First-principles data

otherwise clean Si$_{0.5}$Ge$_{0.5}$(001)-2×1 with its in-plane lattice constant fixed to that of Si (strain −2.0%), reaction SnH3* → SnH2* + H* (decomposition of an adsorbed fragment; the group's H moves to a surface Si atom that is three or more bonds from its site, and its Sn atom bonds to a surface Si atom that is two bonds from its site) at the two atoms of one dimer (Si-SnH3 and Si-H), surface cell area 2.36 nm² by transition-state theory on r2SCAN+rVV10 (remark: this method missed its lab check on barriers; a state with two lone dangling bonds may have a lower, spin-polarized form; one random arrangement of the alloy) → decadic logarithm of the kinetic constant for passing over the barrier, k in s⁻¹, at 400 °C 10.3, decadic logarithm of the kinetic constant for passing over the barrier, k in s⁻¹, at 600 °C 10.8, decadic logarithm of the kinetic constant for passing over the barrier, k in s⁻¹, at 800 °C 11.1, decadic logarithm of the kinetic constant for passing over the barrier, k in s⁻¹, at 1000 °C 11.3
one F atom replacing one O atom in amorphous In-Ga-Zn oxide (In:Ga:Zn atomic ratio 5:1:6), where the host O had one 1.87 Å bond to Ga and three bonds to Zn of 2.02, 2.10 and 2.14 Å by DFT (r2SCAN) (remark: a learned potential made the glass; not checked against measurements; one site in one model; one of its charges may have a lower form; may include the glass's own relaxation; includes a lasting rearrangement of the glass; in a larger cell the conduction band may take its electrons) → transition level ε(1-/1+) measured down from the CBM -0.93 eV
substitutional N on an O site near the amorphous Al$_2$O$_3$/amorphous InGaZnO$_4$ interface, distance from interface 1 into the amorphous InGaZnO$_4$: 2.5 Å by HISS (remark: one site in one model; shallow levels aren't counted; includes a wider rearrangement of the stack; a more oxidized form may be more stable) → q(E$_F$ = E$_{VBM}$), a-InGaZnO$_4$ 5 e
4H-SiC (P63mc), C on Si's site next to Mg on Si's site, on the hexagonal site of Si and the quasi-cubic site of Si, net spin 2 μB at charge 0 and 1 μB at charge -1, in a metastable form at charge -1 by HISS (remark: the spin is unsure; such values missed their lab check) → E$_{em}$ for electron capture at q = 0 (vertical, if radiative) 2.19 eV, vertical photoionization energy for electron emission from charge state -1 3.14 eV, vertical emission energy for radiative capture of a hole by the defect in charge state -1 0.54 eV, vertical photoionisation energy for hole release from charge state 0 1.49 eV
Ru (P63/mmc), Cl-F pair (Cl off-centre on a vacant Ru site and F off-centre on a vacant Ru site), 96-site supercell by RPBE on rescaled r2SCAN geometries (remark: not checked against measurements; may include binding to the vacancies beside the guests; the two sharing one site, which wasn't tried, may be lower; only an order of magnitude, with no vibrational entropy) → log₁₀ K$_{eq}$ for the pairing reaction X + Y ⇌ XY at 100 °C (dilute limit, concentrations normalized per host atom) 18.4, log₁₀ K$_{eq}$ for the pairing reaction X + Y ⇌ XY at 400 °C (dilute limit, concentrations normalized per host atom) 10.4
the gas-phase dissociation Ti(vinyl)(NMe2)3 → Ti(vinyl)(NMe2)2 + NMe2 by r2SCAN-D4//ωB97X-D3(BJ) (remark: not checked against measurements) → bond cleavage energy at 0 K 3.35 eV
a-InGaZnO (In:Ga:Zn = 2:3:1), In atom (bonded to 5 O; 2.89 Å from the defect) at interstitial H (charge +1; as a hydroxyl; nearest metals Ga at 2.3 Å, In at 2.6 Å, In at 2.7 Å, In at 2.9 Å and In at 2.9 Å) by LAK on r2SCAN geometries (remark: such values missed their lab check, which had only other elements; a learned potential made the glass) → QCC C_Q for In-115 213 MHz
hydroxylated cubic bixbyite In$_2$O$_3$(111) with 3.4 bridging OH groups per nm², reaction O-H* + O-In(acac)2* → (O)2In(acac)* + Hacac (later ligand exchange; following O-H* + In(acac)3 → O-In(acac)2* + Hacac; the grafted In is bonded to one O and one OH of the surface), surface cell area 1.78 nm² by ωB97M-V//r2SCAN+rVV10 (remark: r2SCAN+rVV10 missed its lab check on barriers; a higher saddle may lie on the way; may be largely strain) → activation energy 2.22 eV, E$_b$,rev referenced to the adsorbed products 0.65 eV, E$_a$,overall incl. desorption (largest energy increase from any state to a later one) 2.69 eV
TaBr$_5$ adsorbed on the C$_2$H$_5$-precovered Al-terminated Al$_3$Ta(110) surface (5.0 C$_2$H$_5$/nm²), 1.4 nm² surface supercell by rev-vdW-DF2 (remark: this method missed its lab check on clean surfaces) → adsorbate binding energy (negative = attractive) -0.51 eV
a-InGaZnO (In:Ga:Zn = 5:1:3), O atom (bonded to 3 In and 1 Zn; 2.68 Å from the defect) at an O vacancy holding one H (charge -1; as H on metal; the missing O was bonded to 2 In, 1 Ga and 1 Zn; nearest metals Ga at 1.8 Å, In at 2.1 Å, In at 2.2 Å, Zn at 2.2 Å and In at 3.5 Å) by HSE06 on r2SCAN geometries (remark: such values missed their lab check; a learned potential made the glass; it may ionize in a larger cell; metals trap two of the electrons, and in HSE06 such forms are almost never as stable as charge +1) → C_Q(¹⁷O) -4.13 MHz
a-InGaO (In:Ga = 2:1), Ga atom (neighbours O at 1.87, 1.91, 1.96 and 2.24 Å; H at 1.64 Å; nearest metal Ga at 2.81 Å; 1.64 Å from the defect) at an O vacancy holding one H (charge +1; as H on metal; the missing O was bonded to 2 In and 2 Ga; nearest metals Ga at 1.8 Å, In at 2.2 Å, Ga at 2.3 Å, In at 2.4 Å and Ga at 3.4 Å) by HSE06 on r2SCAN geometries (remark: such values missed their lab check; a learned potential made the glass; the structure isn't a minimum in HSE06; the sign means little, as η is near 1) → ⁷¹Ga quadrupolar coupling constant C_Q 19.1 MHz, electric-field-gradient (EFG) asymmetry η 1
Ga$_7$AlAs$_8$ (F-43m, No. 216), point defect Pt$_{\mathrm{Al}}$, chemically ordered alloy by DD-RSH-CAM → ZPL position for electron capture by a center of charge 0 0.94 eV, relaxation energy for electron capture in charge state 0 0.11 eV, average phonon energy for electron capture in charge state 0 25 meV, lower-bound Huang-Rhys factor for capture of an electron by the defect with charge 0 4.4, classical energy barrier to non-radiative electron capture by the defect in charge state 0 1.54 eV, PL peak position for radiative electron capture by the 0 charge state 0.83 eV